1. ramsdellite titania, (100)-plane biaxial strain: -1.2%: DD-RSH-CAM theoretical band gap 5.26 eV; vs observed: unstrained TiO2 (anatase, I41/amd): band gap = 3.3 eV
2. sodium metaaluminate (NaAlO2) in I-42d, no. 122, lattice fixed to that of NaGaO2: DFT-PBEsol theoretical band gap 3.74 eV